First-principles data

DFT-r2SCAN gives the (130) facet of Tb4HgS2 in Cmcm, No. 63 (remark: on (130), next to Tb) a r²SCAN barrier height ΔE‡ for dissociating adsorbed NH3 of 0.74 eV, a NH3 dissociated-state energy with the fragments next to each other (r2SCAN meta-GGA) of -2.12 eV and a transition-state energy ETS for dissociative adsorption of NH3 (r²SCAN) of -0.294 eV.
the study of doping limits (r2SCAN+rVV10, against HSE06's band edges) gives Cu2MgSnSe4 in I-42m a p-type Fermi level limit above Ev of 0.12 eV and an n-type dopability limit below the conduction-band minimum (CBM) of 0.36 eV.
DD-RSH-CAM with spin-orbit coupling predicts that Cd2TeSe in I-42d, No. 122 has a calculated bandgap energy of 1.67 eV.
DFT-r2SCAN gives LaRh2Zn4 in P42/mnm a mass density of 8.48 g/cm^3, an E_hull (compound itself excluded from the hull) of 40 meV per atom, a cohesive energy of 3.50 eV atom⁻¹ and a density of states at the Fermi level of 0.35 per eV per atom.